First-principles data

tetragonal Hf2Ir2Co2InPb in P-4m2, no. 115 | PBEsol+DMFT | largest long-lived d-shell local moment in the paramagnetic state: 1.127 μB | largest instantaneous d-shell magnetic moment: 1.632 μB
rhombohedral Na2Cu2CaBi2 in R-3m, no. 166 | PET-MAD-S 1.6 (machine-learned potential) | bulk modulus: 34 GPa
orthorhombic BaSBr in Immm, no. 71 | PBEsol | me*: 0.86 m₀
Zr3NbMg2C2 in P-6m2 | r2SCAN+SOC | mean density of states in a window of roughly ±0.4 eV centred on EF: 0.623 states/eV per atom | total energy with respect to the P3m1 configuration with 17% unlike-atom pairs: -6.629 meV/atom
AlB5N6 in P3m1, at 6 GPa | GW (G0W0@PBE) | calculated band-gap energy: 4.65 eV
hexagonal Ni7Au2 in P-62m, no. 189 | EAM (force field) (remark: without LO-TO splitting) | highest Γ-point phonon frequency: 267 1/cm
tetragonal HfRuRhIn in P4/nmm, no. 129 | PBEsol | calculated band-gap energy: 0.00 eV
orthorhombic Mn2CuAu3 in Cmmm, no. 65, +2.4% shear strain between [001] and [100] | PBEsol | mean density of states in a window of roughly ±0.4 eV centred on EF: 0.606 states/eV per atom | max. atomic spin moment ms: 3.787 μB | E_strained − E_unstrained: 2.144 meV/atom | shearing stress: 1.907 GPa
cubic Sc2Hg3Sb4 in P-43m, no. 215, +2.4% uniaxial strain along [110] | PBEsol (remark: doubtful: the gap is so narrow that the bands may be inverted) | hole eff. mass (directional harmonic avg.): 0.108 m₀
C16H24Br4CuN2 in C2, on the lattice of C16H24Cl4CuN2 | HSE06+D3 | net spin moment: 0.02 μB/atom
orthorhombic Pt3FeNi4 in Pmm2, no. 25 | HSE06 | net spin moment: 1.05 μB/atom
orthorhombic TiNb5Ga2C2 in Amm2, no. 38 | AM05 | mean density of states in a window of roughly ±0.2 eV centred on EF: 0.491 states/eV per atom